Calculations on α-ThSi2-type LaGe2 (space group I41/amd) (+1.5% uniaxial strain along [001]) with DFT (LDA) (remark: doubtful) yield a DOS within ~0.2 eV of E_F of 0.388 states/eV per atom.
With hybrid DFT (HSE06), we obtain for Mg2YAg3 (space group P4/mmm) (using the Mg2YPd3 cell parameters) a DOS within ~0.2 eV of E_F of 0.365 states/eV per atom.
With DFT (r2SCAN), we obtain for In2B3Sb5 (space group R3m) (remark: doubtful) a DOS within ~0.2 eV of E_F of 0.374 states/eV per atom.
With r2SCAN+SOC, we obtain for ZnSnSe (space group P3m1) a DOS within ~0.2 eV of E_F of 0.332 states/eV per atom and an average Fermi velocity of 8.251 10⁵ m/s.
With DFT (r2SCAN), we obtain for LiNi2P2 (space group I4/mmm) (under biaxial strain of +4.5% in the (001) plane) a DOS within ~0.2 eV of E_F of 0.491 states/eV per atom, a strain-induced change in total energy of 30.93 meV/atom and a ⟨σ_∥⟩ (tension positive) of 8.063 GPa.
With hybrid DFT (HSE06), we obtain for AlB2-type VB2 (space group P6/mmm) (uniaxial strain ∥ [0001]: +3%, transverse dimensions constant) a DOS within ~0.2 eV of E_F of 0.315 states/eV per atom, an average Fermi velocity of 5.968 10⁵ m/s, a strain-induced change in total energy of 11.77 meV/atom and a uniaxial tensile stress (negative in compression) of 15.88 GPa.
Calculations on CuInSb (space group P4/nmm) (on the lattice of AuInSb) with OFR2 yield a DOS within ~0.2 eV of E_F of 0.481 states/eV per atom.
With hybrid DFT (HSE06), we obtain for Au4AgSn3 (space group Pmm2) (uniaxial [001] strain of +1%) a DOS within ~0.2 eV of E_F of 0.336 states/eV per atom, a strain-induced change in total energy of 0.413 meV/atom and a uniaxial tensile stress (negative in compression) of 0.530 GPa.